## NaMg2AlS4 in I-42m
r2SCAN results
formation enthalpy: -1.5 eV atom⁻¹

## Li2PtBr6 in P-31m, sheet, 1 layer
r2SCAN+D3(BJ) results
electron affinity: 5.2 eV

## Cu4ZrS4 (0 0 1) surface in I-42m, 16.0 Å slab
MS0 results
ionization potential: 5.9 eV

## Ca4N2ClI in R-3m
HSE06 results
calculated E_gap: 3.4 eV